* cubic IrCoAl₂ (110) [Fm-3m, No. 225], 12.4 Å thick film: DFT (PBEsol) mean distance to the nearest neighbour 2.481 Å, distance between the film's outermost nuclei 10.54 Å, shortest distance between two atoms 2.415 Å